Simulation summary

zinc sulfide (ZnS) (F$\bar{4}$3m), temperature: 300, mass of: S, mass: 74.9
functional: Boltzmann equation in PET-MAD, on a structure that the potential relaxed and DFT didn't, with S's mass set to 74.9
share of the lattice thermal conductivity that is tunnelling between modes at 300 K by the Boltzmann equation in a learned potential, with one element's mass changed: 0.92 %
share of the heat-carrying phonons' scattering that is by four-phonon collisions at 300 K by the Boltzmann equation in a learned potential, with one element's mass changed: 14.4 %
free path beyond which half of the heat is carried at 300 K by the Boltzmann equation in a learned potential, with one element's mass changed: 98.9 nm
lattice thermal conductivity along a at 300 K by the Boltzmann equation in a learned potential, with one element's mass changed: 25.92 W/(m K)
lattice thermal conductivity along b at 300 K by the Boltzmann equation in a learned potential, with one element's mass changed: 25.92 W/(m K)
lattice thermal conductivity along c at 300 K by the Boltzmann equation in a learned potential, with one element's mass changed: 25.92 W/(m K)

CuGaCl4 (P-42c)
functional: DD-r²SCANH with spin-orbit coupling
excess of the least direct gap over the band gap by DD-r2SCANH: 0.03 eV

TaW4 (I4/m)
functional: r2SCAN
bulk modulus: 296 GPa

Rh2O3(II)-type Ga$_{2}$O$_{3}$ (001) surface
functional: r2SCAN
surface energy: 1.45 J/m2

BaSm5Al3Si9ON20 (P1)
functional: HSE06
density: 5.26 g/cm³
energy above competing phases: 24 meV/atom
experiment: BaSm5Al3Si9ON20 (trigonal): density 5.236 g/cm³ (200 K, calculated from lattice parameters)

Pd-Al-Sn compound Pd$_{14}$AlSn (P4/mmm)
functional: r2SCAN
volume: 15.1 Å³/atom

BaMg2Pb2 (P4/nmm), spin-orbit: if heavy
functional: Ziman's formula (on r²SCAN's electron-phonon coupling, with PBEsol's spin-orbit correction)
rise of the phonon-limited resistivity with temperature at 300 K in r2SCAN, with any correction for spin-orbit coupling: 0.343 % per K

Ti-W-Tc compound Ti$_{2}$WTc (Fm$\bar{3}$m)
functional: r2SCAN
bulk modulus: 205 GPa

Fe-Sn compound Fe$_{5}$Sn (P$\bar{3}$m1)
functional: r²SCAN+rVV10, for the best-conducting or the mean polarisation
remark: above a zero of ε1 at 2.98 eV that is too damped to count
energy of the lowest plasmon for the best-conducting or the mean polarisation: 15.49 eV

Ta-Fe compound Ta$_{7}$Fe$_{6}$ (R$\bar{3}$m)
functional: r²SCAN+rVV10
formation energy: -0.10 eV/atom

mercury bromide (Hg$_{3}$Br$_{2}$) (Fdd2)
functional: r²SCAN+D4
theoretical band gap: 1.60 eV

titanium copper antimonide (Ti$_{5}$CuSb$_{3}$) (P6$_{3}$/mcm), (11$\bar{2}$2) surface
functional: r2SCAN
surface energy: 1.45 J/m2

platinum bismuth selenide (Pt$_{3}$Bi$_{2}$Se$_{2}$) (C2/m)
functional: r2SCAN
phonon-limited resistivity at 300 K along the best direction: 66.43 μΩ cm
ratio of the highest to the lowest resistivity by direction: 2.10
phonon-limited resistivity at 77 K by Ziman's formula in r2SCAN: 20.16 μΩ cm
rise of the phonon-limited resistivity with temperature at 300 K in r2SCAN: 0.338 % per K
Drude lifetime of the electrons at 300 K in r2SCAN: 5.7 fs
plasma energy in r2SCAN: 3.17 eV

barium palladium tin arsenide (BaPd$_{2}$SnAs) (P2$_{1}$/m)
functional: r2SCAN
phonon-limited resistivity at 300 K: 36.8 μΩ cm

SrSn3 (R-3m)
functional: r2SCAN
lowest plasma frequency of any direction: 3.26 eV
highest plasma frequency of any direction: 3.51 eV
plasma frequency along a: 3.26 eV
plasma frequency along b: 3.26 eV
plasma frequency along c: 3.51 eV
root-mean-square Fermi velocity: 5.69 10⁵ m/s

silver zinc aluminum selenide (AgZn$_{2}$AlSe$_{4}$) (I$\bar{4}$), (121) surface
functional: r²SCAN+rVV10
surface energy: 0.64 J/m2

Y-Ir-Sn compound Y$_{2}$Ir$_{2}$Sn (C2/c)
functional: r²SCAN+rVV10
formation energy: -0.90 eV/atom

BiTa7O19 (P-6c2)
functional: r²SCAN+rVV10
formation energy: -3.00 eV/atom

G-phase Hf$_{6}$Co$_{16}$Ge$_{7}$, double counting: fixed, bands: r2scan, kelvin: 600
functional: r²SCAN+DMFT at 600 K with a fixed double counting
resistivity's change with a tenth of the assumed scattering rate: 72 %

titanium selenide (TiSe$_{5}$) (Cmcm)
functional: r²SCAN, with independent particles
film's extinction coefficient k at 365 nm: 1.90
film's refractive index n at 365 nm: 3.07

ScZr3N4 (R-3m)
functional: r2SCAN
root-mean-square Fermi velocity: 8.35 10⁵ m/s
plasma frequency along a: 7.20 eV
plasma frequency along b: 7.20 eV
plasma frequency along c: 5.43 eV

TaMn2B4 (Immm)
functional: r2SCAN
shear modulus: 217 GPa
Young's modulus: 511 GPa

Nb4CoSi (P4/mcc), (211) surface, no spin
functional: r2SCAN
work function: 4.27 eV

YNbO2(SeO3)2 (P21/c)
functional: strained cells' stresses (r²SCAN)
longitudinal modulus, as AMSET was given it: 57 GPa

lanthanum nickel silicide (LaNiSi$_{2}$) (Cmcm), (150) surface, spin polarization neglected
functional: r2SCAN
work function: 3.71 eV

CsSrSiO$_{3}$(OH) (P2$_{1}$)
functional: r²SCANh
electronic permittivity: 2.63
lowest optical vibration at Γ: 62 cm⁻¹
highest vibration at Γ, with the longitudinal shift: 2777 cm⁻¹

scandium bismuth selenide (Sc$_{3}$Bi$_{2}$Se) (Fddd)
functional: isotropic Eliashberg theory in r²SCAN
superconducting temperature by isotropic Eliashberg theory: 0.0 K

PbPo (Fm-3m)
functional: HSE06 with spin-orbit coupling
narrowing of HSE06's band gap by spin-orbit coupling: 0.65 eV

Sc3TaN4 (Cmmm)
functional: PBEsol with the coupling to phonons
Sommerfeld coefficient γ: 6.15 mJ/(mol K²)

barium lanthanum bismuth oxide (Ba$_{2}$LaBiO$_{6}$) (C2/m)
functional: r2SCAN
net magnetic moment: 0.00 μB/atom

scandium iron boride (ScFe$_{2}$B$_{2}$) (Cmmm)
functional: r2SCAN
density: 5.63 g/cm³
energy above competing phases: 261 meV/atom
cohesive energy: 5.43 eV/atom
states at Fermi level: 0.44 per eV per atom

ZnPt3O6 (Cmmm)
functional: r²SCAN+rVV10, from the elastic constants
longitudinal sound speed of a polycrystal: 5.34 km/s
shear sound speed of a polycrystal: 2.46 km/s
Debye temperature from the elastic constants: 364 K